First-principles data

PBEsol on HSE06 geometries gives an O_i center in hafnium oxide in Pca21, no. 29 (charge -1, spin 1/2, about C1 symmetry, nucleus: O with 1 O at 2.00 Å and 3 Hf at 2.06 to 2.32 Å, part of the defect, 2.0 Å from the atom with the most spin) (remark: this charge is never the stable one; the electron may be partly the host's own) an isotropic ¹⁷O hyperfine coupling a of -64.0 MHz, an axial ¹⁷O hyperfine coupling b (A∥ = a + 2b) of -56.7 MHz, a quadrupole coupling eQVzz/h of ¹⁷O of -5.91 MHz and a net spin on the atom (in its Voronoi cell) of 0.357 electrons. DD-PBE0 on HSE06 geometries predicts that B on Si's site next to N on O's site in alpha-quartz SiO2 in P3221 (charge 0, spin 1, about C1 symmetry, nucleus: O with 2 Si at 1.59 to 1.62 Å, 2.63 Å from the atom with the most spin) (remark: the ground state is unsure; HSE06, which gave the structure, may spread the hole too far) has an isotropic ¹⁷O hyperfine coupling a of -7.35 MHz, an axial ¹⁷O hyperfine coupling b (A∥ = a + 2b) of -2.15 MHz, a quadrupole coupling eQVzz/h of ¹⁷O of -5.39 MHz and a net spin on the atom (in its Voronoi cell) of 0.025 electrons. DD-PBE0 on HSE06 geometries predicts that the Si_Al-H_i associate in α-alumina in R-3c, no. 167 (charge +1, spin 1/2, about C1 symmetry, nucleus: O with 4 Al at 1.86 to 1.99 Å and 1 H at 2.02 Å, 2.02 Å from the atom with the most spin) (remark: this charge is never the stable one) has an isotropic ¹⁷O hyperfine coupling a of -44.0 MHz, an axial ¹⁷O hyperfine coupling b (A∥ = a + 2b) of -10.4 MHz, a quadrupole coupling eQVzz/h of ¹⁷O of 2.22 MHz and a net spin on the atom (in its Voronoi cell) of 0.056 electrons.